α-plumbous oxide, atomically thin sheet, 5 layers | DFT (LDA) | electron affinity χ: 2.97 eV